The initial uptake of dimethylbis(methylcyclopentadienyl)hafnium with no inhibitor on a-MoO3 (4.1 OH/nm², model of Mo native oxide) vs. a-SiO2 (4.1 OH/nm²) (precursor at 10 Pa) was studied in transition-state theory on optB88-vdW//r²SCAN+rVV10 (no better than guessing on published processes) (remark: r2SCAN+rVV10 missed its lab check on sticking probabilities; first steps on ideal surfaces, not a film's selectivity; one patch of a glass that a learned potential made; the slab has a lower form; this approach missed its lab check on selectivity; uptake on oxidised Mo is rough), where its lg of the uptake rate on surface-oxidised Mo relative to that on SiO2, at 150 °C equals 0.0, its lg of the uptake rate on surface-oxidised Mo relative to that on SiO2, at 250 °C equals -0.1 and its lg of the uptake rate on surface-oxidised Mo relative to that on SiO2, at 350 °C equals -0.1.